Calculated properties

Formula, Space group, Case, Theory, Remark, Result
Ba₄CuF₄FeO₄, Cmmm, -, r2SCAN, -, average distance from Fe to its 4 nearest neighbors 1.910 Å
AsBaSb, P2₁/m, -, PET-MAD-S 1.6 (machine-learned potential), -, volume per atom 32.7 Å3/atom
C₂CrMo₃, Fmm2, -, r2SCAN, -, calculated density 9.055 g cm⁻³; mean distance to the closest neighbouring atom 2.267 Å; cell parameter a 5.004 Å; b-axis lattice constant 7.322 Å; c lattice constant 7.285 Å; average distance from Cr to its 4 nearest neighbors 2.269 Å
Cu₂LaZn₄(101) surface, I4/mmm, 12.1 Å film, HSEsol, -, vacuum work function 4.50 eV
CuSiO₃ (copper(II) metasilicate), Pmma, "point defect Sn_Si, 1 in 6", rVV10, not the ground state; doubtful: two programs disagree under rVV10, total spin magnetic moment of the cell 6 μ_B
Mn₂ZnZr₃(110) surface, P4/mmm, 4.5 Å film, WC, -, net magnetic moment μ 0.45 Bohr magnetons per atom
MgSe₂Sr(11-20) surface, R-3m, 10.3 Å film, HISS, -, calculated minimum direct energy gap 2.714 eV
La₂O₂Sn₃Y₄, I4/mmm, "neutral point defect Y_Sn (9-fold site), 33-atom cell, from the pure elements", SCAN+rVV10, doubtful: it includes the strain energy of another functional's geometry, ΔE_f 3.85 eV
YSc4N5, I4/m, -, PBEsol, -, bulk elastic modulus 200 GPa
SrTeO4, I41/a, "neutral H interstitial, 24-atom cell", LMBJ, -, total spin magnetic moment of the cell 1 μ_B; max. atomic spin moment m_s 0.242 μ_B
B₃Ru₂, P6₃/mmc, "point defect Au_Ru, 1 in 16", HISS+SOC, -, "near-Fermi-level density of states (DOS, window half-width ≈ 0.4 eV) 0.150 states/eV per atom"
AgPSe, Pnma, -, PET-OMat-S (machine-learned potential), -, bulk elastic modulus 45 GPa
Zn2HfO4, Pbam, -, PBEsol, -, m_e* 0.30 m_e
BaH₄Mg(110) surface, Cmcm, 7.9 Å film, r2SCAN+SOC, -, E_surf 0.59 J m-2
pyrite-type lead(IV) oxide, -, "point defect Rh_Pb, 1 in 8", PBEsol, "doubtful: the moment doesn't fit the electron count, so bands are partly filled on this k-mesh", total spin magnetic moment of the cell 1.466 μ_B; max. atomic spin moment m_s 0.670 μ_B
SSe₃SnZr, Pm, -, MS0, -, directionally averaged hole effective mass (harmonic mean) 0.417 m_e
Al₅As₆In, C2, -, HSEsol, -, calculated minimum direct energy gap 2.065 eV; directionally averaged hole effective mass (harmonic mean) 0.236 m_e
Pd₂Ti, I4/mmm, "point defect In_Ti, 1 in 9", PBEsol, -, substitution energy E_sub 0.63 eV
HfMoN2, P-6m2, -, r2SCAN, -, "near-Fermi-level density of states (DOS, window half-width ≈ 0.4 eV) 0.409 states/eV per atom"
AlAsIn₆P₆, R3m, "neutral point defect Liᵢ, 42-atom cell", HSE06, -, calculated maximum gap around the Fermi energy 1.093 eV; calculated energy separation between the highest filled and lowest empty states 0.000 eV
BeZnS2, "I-42d, tetragonal", "B substituting for Zn, 1 out of 8", r2SCAN, -, cell parameter a 5.125 Å; c lattice constant 9.953 Å; average of the 4 shortest interatomic distances from the doping site 2.041 Å; lattice volume change on a per-atom basis -2.878 %
Ag₂As₂Si(110) surface, I-42d, 9.6 Å film, r2SCAN, -, E_surf 0.49 J m-2
AgCa₂Cu₃Sn₄, P-4m2, -, PBEsol, -, "near-Fermi-level density of states (DOS, window half-width ≈ 0.4 eV) 0.385 states/eV per atom"
SeTe₂, -, isolated sheet, HSE06, doubtful, electron affinity χ 4.92 eV
CoInRhSc(110) surface, F-43m, 4.4 Å film, PBEsol, -, vacuum work function 3.95 eV
Al₃As₃In₄P₄, P1, -, r2SCAN, -, calculated maximum gap around the Fermi energy 1.468 eV; calculated energy separation between the highest filled and lowest empty states 1.468 eV
Na3SbCo2O6, C2/m, "(010) surface, 9.1 Å film", HISS, doubtful: it includes the strain energy of another functional's geometry, E_surf 0.86 J m-2
AlC₂PV₄, P-6m2, "point defect N_C, 1 in 8", PBEsol, -, "near-Fermi-level density of states (DOS, window half-width ≈ 0.4 eV) 0.536 states/eV per atom"
RhPtNiAl3, P4mm, "Fe substituting for Al (14-fold site), 8.33% Fe", PBEsol, -, "near-Fermi-level density of states (DOS, window half-width ≈ 0.4 eV) 0.476 states/eV per atom; electron spin polarization in an energy window around E_F -15.35 %; total spin magnetic moment of the cell 3.173 μ_B; max. atomic spin moment m_s 2.868 μ_B"
CMn₆N₂, P-31m, "point defect P_N, 1 in 6", PBEsol, -, "near-Fermi-level density of states (DOS, window half-width ≈ 0.4 eV) 0.880 states/eV per atom; electron spin polarization in an energy window around E_F 16.32 %; total spin magnetic moment of the cell 32.51 μ_B; max. atomic spin moment m_s 1.844 μ_B"
Mg₄O₇Zn₃, I4/mmm, "point defect Ag_Zn (site 2 of 2), 16.7% Ag", r2SCAN, -, cell parameter a 2.991 Å; c lattice constant 30.42 Å; average of the 6 shortest interatomic distances from the doping site 2.222 Å; lattice volume change on a per-atom basis 2.487 %
Ca3PtNi8, R-3m, "Ba substituting for Ca (20-fold site), 1 in 9", SOGGA, doubtful: it includes the strain energy of another functional's geometry, substitution energy E_sub 0.99 eV